Formula	Space group	Theory	Largest spin moment on one atom [μB]
Ba<sub>2</sub>FeAl<sub>2</sub>O<sub>6</sub>	C2/m, #12	PBE+U	3.760